Q: What does PET-MAD-S 1.6 (machine-learned potential) give for hexagonal palladium disulfide (space group P6<sub>3</sub>/mmc) (remark: doubtful: it includes the strain energy of another functional's geometry)?
A: The energy relative to the Pbca structure is 479.9 meV/atom.

Q: What does MACE-MPA-0 (machine-learned potential) give for rutile titania?
A: The energy relative to the Pbca structure is 14.62 meV/atom.

Task: estimate the MACE-MPA-0 (machine-learned potential) result for monoclinic hafnium dioxide (space group P2<sub>1</sub>/c).
Answer: energy relative to the Pbca structure -7.94 meV/atom